Computed values

| crystal | symmetry | measured | method | remark | enthalpy of formation [eV/atom] |
|---|---|---|---|---|---|
| Zr3GeP | Cmcm, no. 63 | - | DFT (r2SCAN) | - | -1.07 |
| CuScSe2 | P3m1, no. 156 | - | DFT (r2SCAN) | - | -1.29 |
| TiMoIrO9 | P4mm, no. 99 | - | DFT (PBEsol) | - | -1.42 |
| gamma′-Ni3Al | Pm-3m | formation enthalpy = -153 kJ/mol (298 K, Knudsen effusion mass spectrometry) | DFT (PBEsol) | - | -0.45 |
| Ba2SrAl2SnO9 | P-3m1, no. 164 | - | optB88-vdW | doubtful: it includes the strain energy of another functional's geometry | -2.81 |
| Fe4CoGe2 | R-3m, no. 166 | - | DFT (PBEsol) | - | -0.15 |
| PdHgF6 | R-3, no. 148 | - | DFT (r2SCAN) | - | -1.54 |
| Mg2HgZnS4 | R3m, no. 160 | - | DFT (r2SCAN) | - | -1.10 |
| Ag3Bi2 | C2/m, no. 12 | - | DFT (PBEsol) | - | 0.10 |
| Sb2SSe2 | P-3m1, no. 164 | - | r²SCAN+D3(BJ) | - | -0.29 |
| SrPtCuGa2 | P4/nmm, no. 129 | - | optB88-vdW | doubtful: it includes the strain energy of another functional's geometry | -0.63 |
| Au7Pt | I4/mmm, no. 139 | - | DFT (r2SCAN) | - | 0.01 |
| Li2BaSiO4 | I-42m | - | MACE-MPA-0 (machine-learned potential) | - | -2.72 |
| SnGeO4 | Cm | - | optPBE-vdW | - | -1.60 |
| Co3Sn2Sb | P4/mmm | - | DFT (PBEsol) | - | 0.14 |
| Sr2Ca2Ga3GeN4 | Pm, no. 6 | - | DFT (r2SCAN) | doubtful: it includes the strain energy of another functional's geometry | -0.78 |